First-principles data

- monoclinic Sc2AlInO6 in P21/c: DFT (r2SCAN) E_f -3.1 eV atom⁻¹